DFT results

Si: silicon with 3 B and 1 Ga added, and 3 Si removed, structure f10979
functional: PBEsol
E − E_initial: -0.71 eV

wurtzite ZnSe (space group P63mc), (10-10) surface
functional: band alignment in G0W0 (on r2SCAN's bands)
quasiparticle ionisation energy (IE) from G_0W_0: 6.89 eV
one-shot GW electron affinity at the most stable facet: 4.05 eV
lab value: ZnSe (F-43m): electron affinity = 3.9 eV; ZnSe (phase not stated): ionisation energy = 6.82 eV (photothreshold)

orthorhombic Zr3Ni2 (space group Cmmm)
functional: r²SCAN
magnetic moment: 0.00 μB/atom

tetragonal Be2SiO4 (beryllium silicate) (space group I-42d), neutral silicon-site vacancy, Si-rich
functional: r²SCAN
formation energy: 13.97 eV

cubic Zn3Sb4O6F6 (space group I-43m)
functional: r²SCAN
crystal density: 5.45 g/cm3
energy relative to competing phases: -12 meV atom⁻¹
cohesive energy: 3.92 eV per atom

cubic ZrZn2Al (space group Fm-3m), (1 1 0) surface plane
functional: PBE
remark: perhaps lowered by a distortion
surface energy γ: 0.61 J m-2

Ti4MoSn3 (space group P-31m), (0001) surface
functional: RPBE
ΔE_Cl (RPBE): -2.16 eV
OH adsorption energy (RPBE): -2.12 eV
DFT-RPBE adsorption energy of atomic chlorine minus that of OH: -0.03 eV

orthorhombic HfPoS (space group Pnma), (0 0 1) surface plane
functional: r²SCAN
vacuum work function: 4.61 eV